compound & symmetry & system & theory & remark & result \\
\hline
rhombohedral Al4Cr10O21 & R3, rhombohedral & - & HSE06 & the magnetic order is undecided & max. atomic moment 2.41 Bohr magnetons; spontaneous magnetization 0.00 T; E(lowest non-FM order) − E(FM) -58 meV per magnetic atom \\
tetragonal CaNiGa & P4/nmm, tetragonal & - & r2SCAN & - & mean atomic volume 19.9 Å^3/atom \\
trigonal HfCoRu2Al2 & P-3m1, trigonal & - & r2SCAN & - & magnetization M 0.00 μB per atom \\
BaLa6Al2ThN6 & Amm2 & - & r2SCAN & - & mean atomic volume 21.1 Å^3/atom \\
Rb2CuAlAs2 & Ibam & - & HSE06 & - & calculated electronic band gap 1.33 eV \\
monoclinic NiWO4 & - & - & r2SCAN+U & - & frequency of the lowest-lying optic mode at the zone centre 99 cm-1 \\
Sc2Hf2ZrN5 & I4/mmm & (001) surface & r2SCAN & - & surface energy γ 1.54 J/m2 \\
tetragonal Ba2Y2Sc6In4O3 & I4/mmm, tetragonal & - & r2SCAN & - & compression modulus 51 GPa \\